Within PBEsol, rhombohedral Zr3TeSe2 (R32) is found to have a volume of 20.8 A^3/atom.
Within HSE06, anti-rutile dititanium nitride (+1.5% [110] uniaxial strain, lateral dimensions fixed) is found to have an average DOS within approximately ±0.2 eV of the Fermi level of 0.354 states/eV per atom, a strain energy of 3.586 meV/atom and a stress along the uniaxial loading direction (positive for tension) of 6.210 GPa.
SnPdTe3S (Cm) was studied in r2SCAN+D3(BJ) (remark: doubtful), where its lowest zone-center optical phonon frequency (negative if imaginary) equals 35.19 cm-1.
Within MACE-MPA-0 (machine-learned potential), AgCu3Al4 (Cmmm) is found to have a B0 of 105 GPa.
Within HISS, tetragonal Pt2CoCr (P4/mmm) (remark: doubtful: the cell isn't fully relaxed) is found to have a net magnetization of 1.60 μB/atom.
tetragonal Co2ScBSi (I4mm) was studied in HSE06, where its B0 equals 192 GPa.
MgHfRhGa (F-43m) was studied in HSE06 (remark: without LO-TO splitting), where its highest phonon wavenumber at q = 0 (without LO–TO splitting) equals 275 cm-1.
Within PBEsol, BaWO4 (P21/m) is found to have a Hill-averaged shear modulus GH of 44.07 GPa, a Young's modulus (Voigt–Reuss–Hill average) of 105.8 GPa, a structural energy difference relative to the I41/a form of 46.92 meV/atom, a VRH Poisson's ratio of 0.201 and a longitudinal sound speed in the polycrystalline material of 4.000 km s⁻¹.